{"compound": "V₂GeAs₃", "space_group": "Cm", "method": "r2SCAN meta-GGA", "magnetic moment [Bohr magnetons per atom]": 0.00}
{"compound": "InSn2S6", "space_group": "P-3m1", "method": "r²SCAN+rVV10", "remark": "the magnetic order is undecided", "magnetic moment [Bohr magnetons per atom]": 0.11}
{"compound": "Bi2CuB2O7", "space_group": "P-421m", "method": "HSE06+D3", "remark": "the magnetic order is undecided", "magnetic moment [Bohr magnetons per atom]": 0.08}
{"compound": "Fe₂Pd₇", "space_group": "C2/m", "method": "r2SCAN meta-GGA", "magnetic moment [Bohr magnetons per atom]": 0.99}
{"compound": "CsY₂CuTeSe₃", "space_group": "Cmcm", "method": "r²SCAN+rVV10", "magnetic moment [Bohr magnetons per atom]": 0.00}
{"compound": "ZrPt₂Sn₃", "space_group": "Pn3̄m", "method": "r²SCAN+rVV10", "magnetic moment [Bohr magnetons per atom]": 0.00}
{"compound": "Ag₁₆Mg₇PtSi₈Se₃₂", "space_group": "P4̄2m", "method": "HSEsol", "magnetic moment [Bohr magnetons per atom]": 0.00}
{"compound": "Fe₃Si", "space_group": "Pm3̄n", "experimental value": "Fe3Si (D0_3, Fm-3m): saturation moment per atom = 1.27 μB (6.5 K, bulk, prepared at 800 C)", "method": "r2SCAN meta-GGA", "magnetic moment [Bohr magnetons per atom]": 1.91}
{"compound": "Si2As4Se", "space_group": "Pnma", "method": "HSE06+D3", "magnetic moment [Bohr magnetons per atom]": 0.00}
{"compound": "ZnGeMoO₆", "space_group": "P4̄2₁m", "method": "HSE06 hybrid DFT", "magnetic moment [Bohr magnetons per atom]": 0.00}
{"compound": "Si₃₉BC₃₉Sb", "space_group": "P1", "method": "r2SCAN meta-GGA", "magnetic moment [Bohr magnetons per atom]": 0.00}
{"compound": "Sc₆Ta₃C₆S₂Br", "space_group": "P6₃/mmc", "method": "r2SCAN meta-GGA", "magnetic moment [Bohr magnetons per atom]": 0.00}
{"compound": "Mn₂Pt₅Ga", "space_group": "Pbam", "method": "r2SCAN meta-GGA", "magnetic moment [Bohr magnetons per atom]": 0.00}
{"compound": "Th(CN₂)₂", "space_group": "R3̄", "method": "r2SCAN meta-GGA", "magnetic moment [Bohr magnetons per atom]": 0.00}
{"compound": "NdB₆", "space_group": "Pm3̄m", "method": "DFT (PBEsol)", "remark": "4f moments left out", "magnetic moment [Bohr magnetons per atom]": 0.00}
{"compound": "MnSnTe2", "space_group": "R-3m", "method": "r²SCAN+rVV10", "magnetic moment [Bohr magnetons per atom]": 0.00}
{"compound": "ScHf6N8", "space_group": "Fm-3m", "method": "r²SCAN+rVV10", "magnetic moment [Bohr magnetons per atom]": 0.00}
{"compound": "Na3FeCrV3O12", "space_group": "Ia-3", "method": "r2SCAN meta-GGA", "magnetic moment [Bohr magnetons per atom]": 0.10}
{"compound": "LiAlO₂", "space_group": "Fd3̄m", "method": "r2SCAN meta-GGA", "magnetic moment [Bohr magnetons per atom]": 0.00}
{"compound": "Cd₂Si₂SbAs₃", "space_group": "C2", "method": "r²SCAN+rVV10", "magnetic moment [Bohr magnetons per atom]": 0.00}
{"compound": "1T''-VTe₂", "method": "r²SCAN+rVV10", "remark": "the magnetic order is undecided", "magnetic moment [Bohr magnetons per atom]": 0.50}
{"compound": "Sb2O5", "space_group": "C2/m", "method": "HSE06 hybrid DFT", "magnetic moment [Bohr magnetons per atom]": 0.00}
{"compound": "Fe2Ga", "space_group": "P-3m1", "method": "r2SCAN meta-GGA", "magnetic moment [Bohr magnetons per atom]": 1.66}
{"compound": "Tl₂SrTe₂", "space_group": "R3̄m", "method": "rev-vdW-DF2", "magnetic moment [Bohr magnetons per atom]": 0.00}
{"compound": "CrTe₂", "space_group": "P3̄m1", "experimental value": "CrTe2 (1T, P-3m1): saturation moment per atom = 1 μB (film, 5 K, approximate, 7 monolayers thick, MBE-grown, XMCD)", "method": "r²SCAN+rVV10", "remark": "the magnetic order is undecided", "magnetic moment [Bohr magnetons per atom]": 0.00}
{"compound": "Bi₃Al₃W₂S₁₃", "space_group": "P312", "method": "HSE06+D3", "magnetic moment [Bohr magnetons per atom]": 0.00}
{"compound": "SnV₁₆S₂₄", "space_group": "P1̄", "method": "r2SCAN meta-GGA", "magnetic moment [Bohr magnetons per atom]": 0.00}
{"compound": "Ti2CuZnSi2", "space_group": "Pmn21", "method": "r2SCAN meta-GGA", "magnetic moment [Bohr magnetons per atom]": 0.00}
{"compound": "Ag₁₂Hg₅PdGe₆S₂₄", "space_group": "P1", "method": "r²SCANh", "magnetic moment [Bohr magnetons per atom]": 0.00}
{"compound": "Ca₃InTe₄", "space_group": "Pm3̄m", "method": "DFT (PBEsol)", "magnetic moment [Bohr magnetons per atom]": 0.00}
{"compound": "CsIrAs₂Se₆", "space_group": "C2/m", "method": "rev-vdW-DF2", "magnetic moment [Bohr magnetons per atom]": 0.00}
{"compound": "CsK₂SnBS₅", "space_group": "P1̄", "method": "r²SCAN+rVV10", "magnetic moment [Bohr magnetons per atom]": 0.00}